| compound | space group | system | method | remark | formation energy [eV per atom] | measured |
|---|---|---|---|---|---|---|
| Sn2RuLa6 | P-62m | - | DFT (r2SCAN) | - | -0.58 | - |
| CdPb2SeTe2 | P3m1 | - | r²SCAN+rVV10+SOC | doubtful: it includes the strain energy of another functional's geometry | -0.44 | - |
| Zn2Ag8Sc | C2/m | - | DFT (LDA) | doubtful: it includes the strain energy of another functional's geometry | -0.10 | - |
| α-PbO2-type germanium oxide | - | - | MACE-MPA-0 (machine-learned potential) | - | -1.75 | GeO2 (phase not stated): formation enthalpy -554.8 kJ/mol (298 K) |
| KNi2TeSe | Cmcm | - | DFT (r2SCAN) | - | -0.52 | - |
| Bi4CaSrBa2Li4 | C2/m | - | DFT (LDA) | doubtful: it includes the strain energy of another functional's geometry | -0.90 | - |
| Al5P2Sb3 | I-4m2 | - | mBEEF | doubtful: it includes the strain energy of another functional's geometry | -0.41 | - |
| L10 IrTa | - | - | DFT (LDA) | - | -0.62 | - |
| Al4FeLa | Pmma | - | optPBE-vdW | doubtful: it includes the strain energy of another functional's geometry | -0.47 | - |
| CuKCsBrCl6 | I-4m2 | - | DFT (PBEsol) | - | -1.06 | - |
| Cd4Au4In3Sn | P-43m | - | PET-OMat-S (machine-learned potential) | - | -0.22 | - |
| AlGa5N5P | P1 | - | PBEsol+D3 | doubtful: it includes the strain energy of another functional's geometry | -0.73 | - |
| Cu2Fe4ScZr5 | I4/mmm | - | DFT (PBEsol) | - | -0.20 | - |
| AgNa4I5 | R-3m | - | r²SCAN+rVV10 | - | -1.42 | - |
| ZnVO3 | P-1 | - | vdW-DF-C09 | doubtful: it includes the strain energy of another functional's geometry | -2.06 | - |
| Ti10SiGe | C2/m | - | DFT (r2SCAN) | - | -0.28 | - |
| MoHf2O6 | C2/m | - | DFT (PBEsol) | - | -2.99 | - |
| V3AsN | Cmcm | - | vdW-DF3-opt1 | doubtful: it includes the strain energy of another functional's geometry | -0.87 | - |
| Sc6PtCu5 | Cmmm | - | DFT (r2SCAN) | - | -0.48 | - |
| MgAuBiTe3 | P21/m | - | DFT (PBEsol) | - | -0.31 | - |
| SnTiSSe3 | Pm | free-standing 2D crystal, 1L nanosheet | rev-vdW-DF2 | - | -0.67 | - |
| Ca4SnP | P4/mmm | - | mBEEF | doubtful: it includes the strain energy of another functional's geometry | -0.79 | - |
| Al3GaAs3Sb | P3m1 | - | DFT (r2SCAN) | - | -0.46 | - |
| AgCu2 | P-3m1 | - | rev-vdW-DF2 | doubtful: it includes the strain energy of another functional's geometry | 0.10 | - |